With DFT-PBE, we obtain for AcCs$_3$Br$_6$ (P2$_1$/c) an enthalpy of formation of -1.9 eV atom⁻¹.

With DFT (r2SCAN), we obtain for ReOCl$_3$ (P2/m) an enthalpy of formation of -1.0 eV atom⁻¹.

Calculations on KBr (Pm$\bar{3}$m) with r2SCAN+rVV10 yield an enthalpy of formation of -1.9 eV atom⁻¹. Measurements on KBr (NaCl type, Fm-3m) find a formation enthalpy of -94.12 kcal/mol, or -2.041 eV/atom (298 K).

Calculations on BiLa$_3$Se$_3$ (C2) with r2SCAN+rVV10 yield an enthalpy of formation of -2.0 eV atom⁻¹.